Calculated properties

crystal, space group, method, remark, E_f [eV/atom]
Y2ScInN4, Pmmm, SCAN+rVV10, doubtful: it includes the strain energy of another functional's geometry, -1.55
trigonal Cs₂RbI₃, "P3̄m1, No. 164", AM05, doubtful: it includes the strain energy of another functional's geometry, -1.60